DFT results

[HSE06] β-CuCNS (R3m): lattice constant a = 3.891 Å, lattice constant c = 16.42 Å; vs experimental value: a = 3.856, c = 16.453 Å (β, 3R, single crystal, X-ray diffraction)